tetragonal lanthanum oxide chloride; DFT (PBE); lowest optical phonon at the zone centre (negative if imaginary): 100.5 cm⁻¹; mean electronic relative permittivity: 4.296; long-wavelength refractive index (mean over directions): 2.073; birefringence (extraordinary less ordinary index): -0.062
C₃Ge₃NbSi₅ (P3m1); DFT (PBEsol); density of states within about 0.4 eV of the Fermi level: 0.297 states/eV per atom
Cu₂GaInO₄ (P3̄m1); DFT (PBE); calculated smallest direct gap: 0.928 eV
Ba₃Nb₂O₉Sn (P4/mmm); MACE-MPA-0 (machine-learned potential); shear modulus (Hill average): 74.10 GPa; Young's modulus (Hill average): 186.8 GPa; Poisson's ratio (Hill average): 0.261; longitudinal speed of sound in a polycrystal: 5.920 km/s; transverse speed of sound in a polycrystal: 3.368 km/s; elastic Debye temperature: 456.2 K